Computed values

formula & system & method & remark & change in s-orbital occupation in the atomic sphere relative to the same atom in the defect-free structure \\
\hline
amorphous In$_{2}$O$_{3}$ & In atom (with a share of the trapped electrons; neighbours O at 2.16, 2.18, 2.21, 2.32 and 2.43 Å; nearest metal In at 2.83 Å; 2.75 Å from the defect) at interstitial H (charge -1; as a hydroxyl; nearest metals In at 2.5 Å, In at 2.6 Å, In at 2.8 Å, In at 2.8 Å and In at 3.0 Å) & r2SCAN meta-GGA & a learned potential made the glass; it may ionize in a larger cell; metals trap two of the electrons, and in HSE06 such forms are almost never as stable as charge +1; includes a lasting rearrangement of the glass & 0.06 \\
amorphous oxide with a metal composition of In:Ga:Zn = 5:1:6 & Zn atom (with a share of the trapped electrons; neighbours O at 1.93, 1.95 and 2.40 Å; nearest metal Ga at 2.42 Å; 1.56 Å from the defect) at an O vacancy with one H 2.0 Å away (charge -1; as H on metal; the missing O was bonded to 1 In, 1 Ga and 1 Zn; the metals nearest to the vacant site are Zn at 1.6 Å, Ga at 1.7 Å, In at 2.3 Å, Zn at 3.4 Å and In at 3.4 Å) & r2SCAN meta-GGA & a learned potential made the glass; it may ionize in a larger cell; metals trap two of the electrons, and in HSE06 such forms are almost never as stable as charge +1 & 0.06 \\
amorphous InGaZnO$_{4}$ & In atom (with a share of the trapped electrons; neighbours O at 2.04, 2.20, 2.23 and 2.37 Å; nearest metal Zn at 2.94 Å; 2.05 Å from the defect) at an O vacancy holding one H (charge -1; as H on metal; the missing O was bonded to 3 In and 1 Zn; nearest metals In at 1.7 Å, Zn at 1.7 Å, In at 2.1 Å, In at 2.5 Å and Ga at 3.6 Å) & r2SCAN meta-GGA & a learned potential made the glass; it may ionize in a larger cell; metals trap two of the electrons, and in HSE06 such forms are almost never as stable as charge +1 & 0.20 \\
amorphous In-Ga-Zn oxide (In:Ga:Zn = 3:1:1) & In atom (with a share of the trapped electrons; neighbours O at 2.17, 2.18, 2.30 and 2.35 Å; nearest metal In at 2.87 Å; 4.0 Å from the defect) at interstitial H (charge -1; as a hydroxyl; nearest metals Ga at 2.4 Å, Ga at 2.4 Å, In at 3.0 Å, In at 3.0 Å and Zn at 3.3 Å) & r2SCAN meta-GGA & a learned potential made the glass; metals trap two of the electrons, and in HSE06 such forms are almost never as stable as charge +1; includes a lasting rearrangement of the glass & 0.16 \\
a-GaZnO (Ga:Zn = 5:1) & Ga atom (with a share of the trapped electrons; neighbours O at 1.85, 1.88 and 1.90 Å; nearest metal Ga at 2.45 Å; 1.61 Å from the defect) at an O vacancy (charge 0; the missing O was bonded to 2 Ga and 1 Zn; nearest metals Ga at 1.6 Å, Ga at 1.6 Å, Zn at 2.3 Å, Ga at 2.9 Å and Ga at 3.2 Å) & r2SCAN meta-GGA & a learned potential made the glass & 0.07 \\
amorphous In-Ga-Zn oxide (In:Ga:Zn = 1:3:6) & In atom (with a share of the trapped electrons; neighbours O at 2.06, 2.11 and 2.18 Å; nearest metal Ga at 2.63 Å; 1.62 Å from the defect) at an O vacancy (charge 0; the missing O was bonded to 1 In, 1 Ga and 2 Zn; nearest metals In at 1.6 Å, Ga at 1.9 Å, Zn at 2.1 Å, Zn at 2.1 Å and Zn at 3.5 Å) & r2SCAN meta-GGA & a learned potential made the glass & 0.17 \\
a-InGaO (In:Ga = 3:1) & In atom (with a share of the trapped electrons; neighbours O at 2.10, 2.16, 2.17, 2.23 and 2.36 Å; nearest metal In at 3.21 Å; 2.29 Å from the defect) at an O vacancy (charge 0; the missing O was bonded to 4 In; nearest metals In at 1.7 Å, In at 2.3 Å, In at 2.6 Å, In at 2.7 Å and Ga at 2.9 Å) & r2SCAN meta-GGA & a learned potential made the glass; it may ionize in a larger cell & 0.05 \\
a-InZnO (In:Zn = 1:3) & Zn atom (with a share of the trapped electrons; neighbours O at 1.91, 2.03 and 2.17 Å; nearest metal Zn at 2.55 Å; 1.9 Å from the defect) at an O vacancy holding one H (charge -1; as H on metal; the missing O was bonded to 1 In and 3 Zn; nearest metals Zn at 1.9 Å, Zn at 2.1 Å, Zn at 2.1 Å, In at 2.2 Å and Zn at 3.1 Å) & r2SCAN meta-GGA & a learned potential made the glass; it may ionize in a larger cell; metals trap two of the electrons, and in HSE06 such forms are almost never as stable as charge +1 & 0.11 \\
amorphous Ga2O3 & Ga atom (with a share of the trapped electrons; neighbours O at 1.87, 1.90 and 1.97 Å; nearest metal Ga at 2.49 Å; 1.63 Å from the defect) at an O vacancy (charge 0; the missing O was bonded to 2 Ga; nearest metals Ga at 1.4 Å, Ga at 1.6 Å, Ga at 2.7 Å, Ga at 3.6 Å and Ga at 3.6 Å) & r2SCAN meta-GGA & a learned potential made the glass & 0.09 \\
a-InZnO (In:Zn = 2:1) & Zn atom (with a share of the trapped electrons; neighbours O at 2.01, 2.04 and 2.09 Å; nearest metal In at 2.84 Å; 1.75 Å from the defect) at an O vacancy holding one H (charge -1; as H on metal; the missing O was bonded to 2 In and 2 Zn; nearest metals Zn at 1.8 Å, In at 1.8 Å, Zn at 2.3 Å, In at 2.3 Å and Zn at 3.3 Å) & r2SCAN meta-GGA & a learned potential made the glass; the structure isn't a minimum in HSE06; it may ionize in a larger cell; metals trap two of the electrons, and in HSE06 such forms are almost never as stable as charge +1 & 0.05 \\
a-InZnO (In:Zn = 1:5) & In atom (with a share of the trapped electrons; neighbours O at 2.15, 2.22, 2.25 and 2.49 Å; nearest metal Zn at 2.61 Å; 2.44 Å from the defect) at an O vacancy holding one H (charge -1; as H on metal; the missing O was bonded to 2 In and 2 Zn; nearest metals Zn at 1.8 Å, In at 2.3 Å, In at 2.4 Å, Zn at 2.7 Å and Zn at 3.6 Å) & r2SCAN meta-GGA & a learned potential made the glass; it may ionize in a larger cell; metals trap two of the electrons, and in HSE06 such forms are almost never as stable as charge +1 & 0.19 \\